one CO molecule on free-standing monolayer 1H-MoS2 with a hole of one ring (three Mo and three S columns) was studied in HSE06-D3(BJ) on r2SCAN+rVV10 geometries (remark: r2SCAN+rVV10 missed its lab check on the few such cases measured; the empty sheet may be in a higher spin state; the molecule can also react with the sheet), where its physical adsorption energy (negative = energetically favorable) equals -0.191 eV.